Formula, Case, Functional, Remark, "⟨ICOHP⟩ of intact Ir–Ir back bonds, before modification, surface Ir sites taking up 2 added S [eV]", "avg. ICOHP (Ir–Ir back bonds, intact), after modification, surface Ir bound to 2 added S [eV]"
"initially bare Ir(100), after adsorbing 13.6 S per nm²", 1.18 nm² cell, r²SCAN+rVV10, "a rebuilt layer, which a real surface needn't reach; from a provisional projection", -1.57, -1.33